Within r2SCAN+rVV10, ZrVSb(111) in P4/nmm is found to have a vacuum work function of 4.2 eV.